Computed values

| compound | space group | system | theory | remark | result |
|---|---|---|---|---|---|
| gas-phase dissociation BH2(NMe3) → BH(NMe3) + H | - | - | PBE0-D3(BJ)//ωB97X-D3(BJ) | not checked against measurements; a ground state's spin is unsure | bond dissociation energy (BDE) at 0 K 4.27 eV |
| free-standing (101) slab of tetragonal (P42/nmc) ZrO2 with 5 cation layers | - | pristine surface, indexed using lattice parameters 3.6, 3.6 and 5.2 Å | r²SCAN on r²SCAN+rVV10 geometries | not checked against measurements | surface energy per unit area (mean of both faces) 1.24 J/m2; E − E(bulk monoclinic P21/c) 431.3 meV per cation; E(parent bulk) − E(monoclinic P21/c bulk) 79.8 meV per cation; absolute electrostatic potential energy difference between the vacuum regions on either side of the slab 0.00 eV |
| OH-terminated amorphous HfO2 (6.7 OH nm⁻²) | - | surface Hf atom (bonded to 6 O, and to N of the adsorbate; 3.3 Å below the adsorbate-free surface's top heavy atom) beside intact adsorbed NF3, adsorbed at an areal density of 0.84/nm² | r²SCAN ΔSCF on r²SCAN+rVV10 geometries | its lab check passed, but had no case like this; one small patch, and a learned potential made the glass; its calibration, in a metal, may not carry over; less sure for a transition metal in a compound | Hf 4f7/2 XPS binding energy referred to the vacuum level of the surface before adsorption and calibrated to a single measured peak 20.80 eV |
| gas-phase ion-pair process e⁻ + MoO2(OH) → MoO2⁺ + OH⁻ + e⁻ | - | - | CCSD(T)//ωB97X-D3(BJ) | not checked against measurements; some of this molecule's thresholds have a large triples correction | 0 K thermochemical threshold energy 11.62 eV |
| I4/mmm Pt2Si(112) with one adsorbed H atom per cell | - | 137 Å² surface cell | r²SCAN | not checked against measurements | share of surface-reflected electrons that conserve k∥ 0.79; interband share of electron reflection 0.34 |
| adsorbate-free Ru(0001) | - | reaction C5H5* → C5H4* + H* (ligand's decomposition on a metal; following CpH → C5H5* + H), in-plane supercell area 1.01 nm² | r²SCAN+rVV10 | - | E_ZPE(TS) − E_ZPE(initial state) -0.18 eV; ΔZPE of reaction -0.14 eV |
| gaseous WH2F3 | - | name: trifluorodihydridotungsten | r²SCAN-D4//ωB97X-D3(BJ) | not checked against measurements | vertical IE 8.73 eV; ionization energy (adiabatic) 8.40 eV; vertical electron affinity EA_v 0.81 eV |
| fragmentation of gaseous SrF2⁺ to SrF⁺ and a neutral F atom | - | - | ωB97M-V//ωB97X-D3(BJ) | not checked against measurements | dissociation energy D_0 0.86 eV |
| [Ga(H2O)6]³⁺ + C5H5N ⇌ [Ga(C5H5N)(H2O)5]³⁺ + H2O in water | - | ligand, in any protonation state: pyridine | ωB97M-V/C-PCM//B3LYP-D4 with no outer waters | the same calculation in ωB97M-V/SMD missed its lab check | base-10 logarithm of the binding constant K at 25 °C 5.7 |
| adsorbate-free Mo(110) | - | C atom (in C2H6N; bonded to 3 H and N; one of 4 alike) of reacted Sn(NMe2)4 (split into C4H12N2Sn (on Mo) and 2 × C2H6N (on Mo)), adsorbed at an areal density of 0.89/nm² | RPBE ΔSCF on r²SCAN+rVV10 geometries | not checked against measurements; other products may be lower | C 1s binding energy shift with respect to C bound to 3 H and one N in gas-phase TDMASn after adding the work function of the adsorbate-free surface -1.05 eV |
| Si:N (Fd-3m, 3.12 at.% substitutional, N_N = 1.5×10²¹ cm⁻³) | - | neutral dopant in a 3m configuration, repeated periodically, cell clamped at the dopant-free r2SCAN lattice, SO coupling ignored | HSE06 on r²SCAN geometries | not checked against measurements; another form is close in energy, and other methods may prefer it; other states lie between the host-like edges | theoretical Eg(doped) − Eg(undoped), taken between host-like band edges 0.051 eV; theoretical lowest unoccupied minus highest occupied band energy in the doped supercell over the k-point set 0.620 eV |
| Ti–Hg pair (neutral atoms, isolated) | - | lowest state found, E(AB) − E(A) − E(B) | scalar-relativistic Hartree-Fock | not checked against measurements | potential energy of interaction with the atoms 0.7 Å apart 744.6 eV; potential energy of interaction with the atoms 0.8 Å apart 441.0 eV; potential energy of interaction with the atoms 0.9 Å apart 272.7 eV; potential energy of interaction with the atoms 1 Å apart 174.8 eV; potential energy of interaction with the atoms 1.1 Å apart 114.9 eV; potential energy of interaction with the atoms 1.2 Å apart 77.20 eV |
| a-In-Ga-O (In:Ga = 1:5) containing an O_i defect | - | mean over sites, EF = E_CBM, vs. ½O2 | HISS | a learned potential made the glass; not checked against measurements, and a related check on crystals missed | formation energy in charge state 0 0.98 eV; formation energy in charge state -2 -2.53 eV |
| Pd2Si | P-62m | - | RPBE | not checked against measurements | areal ballistic conductance for transport normal to the (0001) plane 0.484 ×10¹⁵ S/m²; areal ballistic conductance for transport normal to the (10-10) plane 0.358 ×10¹⁵ S/m²; areal ballistic conductance for transport normal to the (11-20) plane 0.366 ×10¹⁵ S/m²; areal ballistic conductance for transport normal to the (10-11) plane 0.445 ×10¹⁵ S/m²; orientation-averaged ballistic conductance per unit area 0.402 ×10¹⁵ S/m² |
| α-cristobalite SiO2(101) with 4.9 single silanols per nm² | - | etch step (*O)2(*S)SiF + H2O(g) → (*O)(*S)SiF(OH) + *OH (H2O breaking the Si-O back bond; S in place of one of the site's O neighbours), 1.63 nm² cell | r²SCAN+rVV10 | - | Bader charge of the reacting Si at the TS 3.24 e; Bader charge of the reacting H at the TS 0.65 e |
| AlH2F adsorbed on Al-terminated Al3Ta(110) | - | - | rev-vdW-DF2 | - | ΔZPE of adsorption 0.05 eV; sum of net atomic Bader charges over the adsorbate -0.81 e; adsorbate-induced work function change, one adsorbate per 1.4 nm² 0.31 eV; maximum harmonic vibrational wavenumber of the adsorbate 1836 cm-1 |
| clean copper (111) surface | - | reaction Ru(tmm)(CO)3 → Ru(tmm)(CO)2* + CO* (Ru(tmm)(CO)3 = tricarbonyl(trimethylenemethane)ruthenium) at a full inhibitor layer of acetylacetone (enol) (bound by Hacac → C5H7O2* + ½ H2; 2.7 per nm²), in-plane cell area 1.48 nm² | r²SCAN+rVV10 | not checked against measurements; the inhibitors move aside, over an unknown barrier; the top may be a constrained point on the way into the layer | ETS relative to the separated reactants 0.27 eV; inhibitor-induced shift in transition-state energy (inhibited minus uninhibited surface, each at its best site) 1.03 eV |
| amorphous Al2O3 with 7.2 OH per nm² | - | C atom (in C2H6In; bonded to 3 H and In; one of 2 alike) of reacted InMe3 (split into C2H6In (on O) and CH3 (on Al)), coverage 0.90 per nm² | r²SCAN+rVV10 | one small patch, and a learned potential made the glass; the surface is metastable, as it has a lower form; other products may be lower | length of the C–H bond 1.09 Å; length of the C–In bond 2.16 Å; height above the topmost non-hydrogen atom of the adsorbate-free surface 2.0 Å |
| N on O's site in amorphous Ga-Zn oxide (Ga:Zn = 1:2) | - | at an O site originally bonded to Zn at 1.90 Å, Zn at 1.92 Å, Zn at 1.95 Å, Zn at 2.04 Å | HISS | a learned potential made the glass; not checked against measurements, and a related check on crystals missed; one site in one model | V_O filling energy per ½N2 (charge 0 vacant, -1 occupied, εF at the CBM, negative if energy is released) -0.15 eV; V_O filling energy per ½N2 (charge +2 vacant, -1 occupied, εF at the CBM, negative if energy is released) -1.47 eV |
| decomposition of surface-bound WCl3 to surface-bound WCl2 and chlorine adatom on W(110) | - | - | r²SCAN+rVV10//rev-vdW-DF2 | the same calculation in rev-vdW-DF2 missed its lab check; the barrier may be far too high, as the path may not begin at the reactant's lowest pose; further bonds break past the saddle | activation energy from the adsorbed reactant 0.47 eV |
| gaseous GaH2(OH2) | - | name: aquadihydridogallium | B2GP-PLYP-D3(BJ)//ωB97X-D3(BJ) | not checked against measurements | vertical IE 7.05 eV; ionization energy (adiabatic) 5.71 eV; vertical electron affinity EA_v 0.08 eV; electron affinity (adiabatic, anion in loosely held pieces) 1.22 eV; E(neutral) − E(anion) at the optimised anion geometry (weakly bound fragments) 2.05 eV |
| NH3 adsorbate on Ge(111) with a complete Ge–H termination layer | - | adsorbed without dissociation, 0.80/nm² | RPBE-D3//r²SCAN+rVV10 | not checked against measurements | adsorbate binding energy Eb (more negative = stronger binding) -0.12 eV |
| amorphous HfO2/amorphous In3GaZn2O8 heterostructure | - | In atom (bonded to 7 O at 2.08 to 2.48 Å; 4.8 Å into the amorphous In3GaZn2O8 from the interface) in a stack | HSE06 ΔSCF | atoms' shifts narrowly missed their lab check; one small model of the interface | In 3d core-level shift with respect to the mean binding energy in the a-In3GaZn2O8 interior -0.39 eV |
| regular Si-Ge bond near the interface of SiO2 on Ge(001) | - | 0.2 Å into the amorphous SiO2 from interface 2, total charge 0, reaction: Si-Ge + H2 → Si-H + H-Ge | r²SCAN | one path at one site in one model; the reactants have a lower arrangement; not checked against measurements | forward reaction barrier 2.05 eV; reaction energy 0.80 eV |